Computed values

We ran r2SCAN + a Boltzmann size-effect model on monoclinic CoGe [C2/m] ((111) top surface, current along [1-10], single crystal with fully diffuse surfaces) (remark: not checked against measurements; its bulk resistivity comes from a calculation that missed its lab check) and found that its thin-film resistivity at 295 K and 5 nm thickness is 95.0 micro-ohm cm, its thin-film resistivity at 295 K and 10 nm thickness is 70.5 micro-ohm cm and its thin-film resistivity at 295 K and 20 nm thickness is 57.5 micro-ohm cm.

We ran r2SCAN + a Boltzmann size-effect model on MoCo₂B₄ [Immm] (J ⟂ [010] within the (100) surface plane, single crystal, Fuchs-Sondheimer-type diffuse surfaces with p = 0) (remark: not checked against measurements; its bulk resistivity comes from a calculation that missed its lab check) and found that its thin-film resistivity at 295 K and 5 nm thickness is 35.2 micro-ohm cm, its thin-film resistivity at 295 K and 10 nm thickness is 26.4 micro-ohm cm and its thin-film resistivity at 295 K and 20 nm thickness is 21.2 micro-ohm cm.

When Ni₂AuSn₄ [R3̄m] (J ⟂ [11̄00] within the (112̄0) surface plane, single crystal, Fuchs-Sondheimer-type diffuse surfaces with p = 0) is calculated with r2SCAN + a Boltzmann size-effect model (remark: not checked against measurements; its bulk resistivity comes from a calculation that missed its lab check), the thin-film resistivity at 295 K and 5 nm thickness is 49.7 micro-ohm cm, the thin-film resistivity at 295 K and 10 nm thickness is 35.3 micro-ohm cm and the thin-film resistivity at 295 K and 20 nm thickness is 26.9 micro-ohm cm.